First-principles data

FrAgS (Cmcm, #63) / rMS-RPBEl / atomic volume 42.6 Å3/atom
Ge5Si (P3m1, #156) / r2SCAN-L / atomic volume 22.5 Å3/atom
TaIrAl (I4mm, #107) / WC / atomic volume 15.1 Å3/atom
Ni2In2SnSb (P-4m2, #115) / DFT (PBEsol) / atomic volume 19.6 Å3/atom
GaBP2 (P3m1, #156) / PET-OMAD-S (machine-learned potential) / atomic volume 15.5 Å3/atom
TiCuCoAl (F-43m, #216) / DFT-LDA / atomic volume 12.2 Å3/atom
LaYSe2 (P4/mmm) / DFT (PBEsol) / atomic volume 25.3 Å3/atom
Y3Sc2GaN6 (Cmmm, #65) / SG4 / atomic volume 12.7 Å3/atom